Calculated properties

formula; space group; method; remark; ΔH_mix relative to HfAu4Hg (C2/m) and HfLi4Hg (C2/m) [meV atom⁻¹]
HgAu2Li2Hf; Cm; vdW-DF-cx; doubtful: it includes the strain energy of another functional's geometry; -220.1